Calculated properties

Formula  Symmetry  Case  Theory  Remark  Result
clean NiSi(010) surface (indexed in Pnma with b as the shortest axis)  -  C atom (bonded to 3 H and C; one of 6 alike) of intact adsorbed SiH2(NHtBu)2, coverage 0.44 per nm²  RPBE ΔSCF on r2SCAN+rVV10 geometries  not checked against measurements; the thin slab distorts; the surface is metastable, as it has a lower form; the hole is probably overscreened in this small cell  core-level C 1s binding-energy shift (relative to C bonded to 3 H and C in gaseous SiH2(NHtBu)2, after adding the adsorbate-free surface's work function) 0.02 eV
polar orthorhombic (Pca21) ZrO2 with Al on 3.12% of the cation sites and V on 3.12% of the cation sites  -  stress-free, one quasi-random Zr30AlVO64 cell, uniform polarization reversal through the tetragonal structure  r2SCAN+rVV10  not checked against measurements  energy barrier for polarization reversal 20.5 meV per formula unit; total energy change on polarization reversal with the dopant configuration frozen 3.2 meV per formula unit; P$_{sp}$ (half the switching charge along c) 46.0 μC cm⁻²
tetragonal IrO$_2$ (iridium oxide)  P4$_2$/mnm  $\mathrm{Ar_{i}}$ diffusion, in the slowest direction, within the (001) plane  r2SCAN+rVV10 + harmonic transition-state theory on rescaled r2SCAN geometries and vibrations  not checked against measurements; the small cell strains the saddle, raising its energy; most of the impurity would be trapped at vacancies, so a measured diffusivity would be lower  log10 of the diffusion coefficient in m²/s at 100 °C -44.6; log10 of the diffusion coefficient in m²/s at 400 °C -27.5; log10 of the diffusion coefficient in m²/s at 800 °C -19.6; apparent activation energy of the diffusion coefficient at 400 °C 2.85 eV; log10 of the diffusion pre-exponential factor D$_0$ (m²/s) at 400 °C -6.2
initially unpassivated ruthenium (10-10) surface with bromine adsorbed to an areal density of 4.4 atoms/nm²  -  removal of one surface atom as RuBr3(g), 0.92 nm² cell  RPBE//r2SCAN+rVV10  not checked against measurements; an upper bound; its electronic state is in doubt; r2SCAN+rVV10's magnetism here may be an artefact  ΔE$_{rem}$ (minimum over sites found, any ligands supplied by the surface) 7.35 eV